Computed values

1. Ba₂YPuO₆ (I4/m): r²SCAN+U dNN(Pu–O) 2.14 Å, dNN(Y–O) 2.24 Å, dNN(Ba–O) 2.79 Å
2. C₁₀H₈ClN₃O₄ (P2₁): r²SCAN+rVV10 occupation n_2p per C atom 2.6, occupied C 2p band center relative to the valence band maximum -4.72 eV, occupation n_1s per H atom 0.6, occupied H 1s band center relative to the valence band maximum -6.57 eV, occupation n_2p per O atom 4.5, occupied O 2p band center relative to the valence band maximum -2.84 eV